Calculated properties

rev-vdW-DF2//r²SCAN+rVV10 run on CuBr(110), reaction Cu* + Br* + HCl(g) → CuCl* + HBr(g) at a top Cu atom (originally bonded to 3 Br), 1.78 nm² cell (remark: not checked against measurements; the whole slab distorted, so it may not be the real surface) finished: reaction energy of the ligand's uptake = 0.21 eV
ωB97M-V//r²SCAN+rVV10 run on bare (110) surface of rutile GeO2, reaction Ge(HCOO)* + HCOOH(g) → Ge(HCOO)2* + H* (on O) at a top Ge atom (originally bonded to 5 O), 1.43 nm² surface cell (remark: not checked against measurements; a state may be metastable; sensitive to the slab's thickness) finished: reaction energy of the ligand's uptake = -0.10 eV
RPBE//r²SCAN+rVV10 run on ScF3(100) at its fivefold site, reaction Sc(NH2)* + F* + NH3(g) → Sc(NH2)2* + HF(g) at a top Sc atom (originally bonded to 5 F), 1.62 nm² cell (remark: not checked against measurements; includes a rearrangement of the surface) finished: reaction energy of the ligand's uptake = 1.36 eV
r²SCAN+rVV10 run on MnCl2(10-14), reaction Mn(N2H4)* + N2H4(g) → Mn(N2H4)2* at a top Mn atom (originally bonded to 5 Cl), 1.58 nm² cell (remark: not checked against measurements) finished: reaction energy of the ligand's uptake = -1.54 eV
r²SCAN+rVV10 run on α-AlF3(01-12) at the hexacoordinated surface site, reaction Al(acac)2* + F* + Sn(acac)2(g) → Al(acac)3* + SnF(acac)(g) at a top Al atom (originally bonded to 6 F), 1.92 nm² surface cell (remark: not checked against measurements; a state may be metastable; crowded by its periodic images) finished: reaction energy of the ligand's uptake = 0.64 eV
ωB97M-V//r²SCAN+rVV10 run on ZnF2(110), reaction Zn(CH3COO)* + F* + CH3COOH(g) → Zn(CH3COO)2* + HF(g) at a top Zn atom (originally bonded to 5 F), 1.65 nm² surface cell (remark: not checked against measurements; a state may be metastable) finished: reaction energy of the ligand's uptake = -0.32 eV
HSE06-D3(BJ)//r²SCAN+rVV10 run on Cl-terminated m-HfO2(-111) (9.2 Cl nm⁻²), reaction Hf(CF3COO)* + Cl* + CF3COOH(g) → Hf(CF3COO)2* + HCl(g) at a top Hf atom (originally bonded to 4 O and 3 Cl), 1.31 nm² surface cell (remark: not checked against measurements; includes the strain of a crowded layer; may include a rearrangement of the surface) finished: reaction energy of the ligand's uptake = -0.39 eV
r²SCAN+rVV10 run on CaF2(111), reaction Ca* + F* + SiH4(g) → CaH* + SiH3F(g) at a top Ca atom (originally bonded to 7 F), 1.52 nm² surface cell (remark: not checked against measurements) finished: reaction energy of the ligand's uptake = 1.38 eV
RPBE//r²SCAN+rVV10 run on bare bixbyite Y2O3(111), reaction Y* + CF3COOH(g) → Y(CF3COO)* + H* (on O) at a top Y atom (originally bonded to 5 O), 1.94 nm² cell (remark: not checked against measurements; a state may be metastable) finished: reaction energy of the ligand's uptake = -2.00 eV
ωB97M-V//r²SCAN+rVV10 run on clean (010) facet of β-Ga2O3, reaction Ga(SCH3)* + CH3SH(g) → Ga(SCH3)2* + H* (on O) at a top Ga atom (originally bonded to 3 O), 1.37 nm² surface cell (remark: not checked against measurements; a state may be metastable; the surface is metastable, as it has a lower form) finished: reaction energy of the ligand's uptake = -2.74 eV
RPBE//r²SCAN+rVV10 run on GaN(0001) with 0.75 ML F (relative to top-layer Ga), reaction Ga* + F* + HCOOH(g) → Ga(HCOO)* + HF(g) at a top Ga atom (originally bonded to 3 N and 3 F), 1.40 nm² surface cell (remark: not checked against measurements; the polar slab has an unscreened field) finished: reaction energy of the ligand's uptake = -0.81 eV
HSE06-D3(BJ)//r²SCAN+rVV10 run on SnF4(001), reaction Sn(CH3COO)2* + F* + CH3COOH(g) → Sn(CH3COO)3* + HF(g) at a top Sn atom (originally bonded to 6 F), 1.65 nm² surface cell (remark: not checked against measurements) finished: reaction energy of the ligand's uptake = -0.15 eV
ωB97M-V//r²SCAN+rVV10 run on FeF3(01-12) surface at its five-coordinated site, reaction Fe* + F* + HBr(g) → FeBr* + HF(g) at a top Fe atom (originally bonded to 5 F), 1.33 nm² surface cell (remark: not checked against measurements; a state may be metastable) finished: reaction energy of the ligand's uptake = -0.23 eV
r²SCAN+rVV10 run on GaF3(01-12) surface at its five-coordinated site, reaction Ga* + THF(g) → Ga(THF)* at a top Ga atom (originally bonded to 5 F), 2.01 nm² surface cell (remark: not checked against measurements) finished: reaction energy of the ligand's uptake = -1.98 eV
RPBE//r²SCAN+rVV10 run on fluorinated (-111) facet of m-ZrO2 carrying 18.0 F per square nanometre, reaction Zr(NH2)3* + F* + NH3(g) → Zr(NH2)4* + HF(g) at a top Zr atom (originally bonded to 6 F; already out on the surface, 6.4 Å from its lattice site), rebuilt surface geometry, in-plane cell area 1.33 nm² (remark: not checked against measurements; a state may be metastable; includes a rearrangement of the surface; the surface has many rebuilt forms, and lower ones may exist; the surface is metastable, as it has a lower form) finished: reaction energy of the ligand's uptake = 1.18 eV
HSE06-D3(BJ)//r²SCAN+rVV10 run on YF3(010) carrying one additional YF3 formula unit, reaction Y* + F* + SiCl4(g) → YCl* + SiFCl3(g) at the added Y atom (originally bonded to 6 F), 1.66 nm² surface cell (remark: not checked against measurements) finished: reaction energy of the ligand's uptake = -0.47 eV
RPBE//r²SCAN+rVV10 run on a-SiO2, 1.4 free OH per square nanometre, reaction Si(dmae)2* + Hdmae(g) → Si(dmae)3* + H* (on O) (dmae = 2-dimethylaminoethoxide) at a top Si atom (originally bonded to 4 O), 1.45 nm² surface cell (remark: not checked against measurements; a state is an ion pair, not a neutral adsorbed molecule; a state may be metastable; another Si also takes a fifth neighbour, which the equation doesn't show; crowded by its periodic images; one patch of a glass that a learned potential made; the site is in a strained three-membered ring; the surface is metastable, as it has a lower form) finished: reaction energy of the ligand's uptake = -1.06 eV
rev-vdW-DF2//r²SCAN+rVV10 run on Ni(111) with an adatom, reaction NiCl2* + N2H4(g) → NiCl2(N2H4)* at the added Ni atom (originally bonded to 3 Ni), 1.30 nm² cell (remark: not checked against measurements; a state may be metastable) finished: reaction energy of the ligand's uptake = -1.08 eV
rev-vdW-DF2//r²SCAN+rVV10 run on CuCl(110), reaction Cu* + Cl* + CH3OH(g) → Cu(OCH3)* + HCl(g) at a top Cu atom (originally bonded to 3 Cl), 1.60 nm² surface cell (remark: not checked against measurements; the whole slab distorted, so it may not be the real surface) finished: reaction energy of the ligand's uptake = 0.85 eV
rev-vdW-DF2//r²SCAN+rVV10 run on clean CaO(100), reaction CaCl2* + TMEDA(g) → CaCl2(TMEDA)* (TMEDA = tetramethylethylenediamine) at a top Ca atom (originally bonded to 5 O), 1.37 nm² surface cell (remark: not checked against measurements; a state may be metastable) finished: reaction energy of the ligand's uptake = -0.67 eV
HSE06-D3(BJ)//r²SCAN+rVV10 run on β-ZrF4(100) plus one ZrF4 formula unit, reaction Zr(OiPr)2* + F* + iPrOH(g) → Zr(OiPr)3* + HF(g) at the added Zr atom (originally bonded to 6 F), 1.54 nm² surface cell (remark: not checked against measurements; a state may be metastable) finished: reaction energy of the ligand's uptake = 0.36 eV
r²SCAN+rVV10 run on β-ZrF4 (-111) facet, reaction Zr(C2H5)2* + F* + C2H6(g) → Zr(C2H5)3* + HF(g) at a top Zr atom (originally bonded to 6 F), 1.80 nm² surface cell (remark: not checked against measurements) finished: reaction energy of the ligand's uptake = 3.33 eV
RPBE//r²SCAN+rVV10 run on CoCl2(10-14) carrying one additional CoCl2 formula unit, reaction Co(acac)* + Cl* + Hacac(g) → Co(acac)2* + HCl(g) at the added Co atom (originally bonded to 4 Cl), 1.49 nm² surface cell (remark: not checked against measurements; its electronic state is in doubt) finished: reaction energy of the ligand's uptake = 0.93 eV
ωB97M-V//r²SCAN+rVV10 run on HfF4(-111), reaction Hf* + F* + Al(CH3)3(g) → Hf(CH3)* + AlF(CH3)2(g) at a top Hf atom (originally bonded to 6 F), 1.78 nm² surface cell (remark: not checked against measurements) finished: reaction energy of the ligand's uptake = 0.21 eV